Computed values

Task: estimate the DD-PBE0 result for a-In-Mg-O (In:Mg = 5:1) containing an H_i defect (remark: a learned potential made the glass; not checked against measurements; leaves out levels buried in the valence band; some of its traps are shallow in r2SCAN, and may ionise in a larger cell).
Answer: standard deviation over sites of the filled Kohn-Sham defect level (charge -1, as a hydroxyl beside two trapped electrons) 0.42 eV

Q: What does DD-PBE0 give for interstitial hydrogen in amorphous indium aluminum zinc oxide (In:Al:Zn = 3:1:2) (remark: a learned potential made the glass; not checked against measurements; leaves out levels buried in the valence band; some of its traps are shallow in r2SCAN, and may ionise in a larger cell)?
A: The standard deviation over sites of the filled Kohn-Sham defect level (charge -1, as a hydroxyl beside two trapped electrons) is 0.45 eV.